We ran DFT (PBEsol) on the band of the O-H stretch of OH bonded to Hf (the 2nd highest in wavenumber of 3 such; one mode per cell) at the reacting site before the step Hf-O-H* + AlMe3 → Hf-O-AlMe2* + CH4 (earlier: HfCl4 binds at O-H and loses Cl as HCl, then H2O replaces the grafted group's Cl with OH, releasing HCl (three times)) on α-cristobalite SiO2(101) with 4.9 single silanols per nm² (1.6 nm² cell) (remark: not checked against measurements; rough, from few k-points) and found that its in-plane infrared intensity Ix + Iy per cell is 140 km/mol.